Calculations on the point defect Sn_Al in β-Al₂TiO₅ (1 in 12) with LDA (remark: doubtful: it includes the strain energy of another functional's geometry) yield a substitution energy E_sub of 6.07 eV.
With PET-OMat-S (machine-learned potential), we obtain for the point defect Sb_Ge in rhombohedral CaGe₂P₂ (No. 166) (1 in 14) (remark: doubtful: it includes the strain energy of another functional's geometry) a substitution energy E_sub of 0.57 eV.
Calculations on the point defect Lu_Ba in cubic BaZrO₃ (1 in 8) with PET-MAD-S 1.6+D3(BJ) (machine-learned potential) (remark: doubtful) yield a substitution energy E_sub of 1.35 eV.
Calculations on the point defect In_Al in cubic HfFePtAl (No. 216) (1 in 8) with PET-OMat-S (machine-learned potential) yield a substitution energy E_sub of 1.10 eV.